First-principles data

melt-quenched amorphous InGaZnO4 (quench rate 3 K/ps), metal with a share of the trapped electrons at an O vacancy holding one H (charge -1; with two electrons trapped on metals) by r²SCAN ΔSCF (remark: not checked against measurements; a learned potential made the glass; without the cell's charged background, about 0.2 eV higher per unit of positive charge; most sites may ionize in a larger cell; some sites include a lasting rearrangement of the glass; most sites are probably less stable than at charge +1) -> mean Ga 2p core-level binding-energy shift over 14 Ga sites (relative to the Ga mean in the defect-free film) -0.61 eV, lowest Ga 2p binding energy shift among 14 Ga sites with respect to the Ga average in the defect-free film -0.95 eV, maximum ΔE_B(Ga 2p) over 14 Ga-occupied sites, referenced to the mean for Ga in the defect-free film -0.36 eV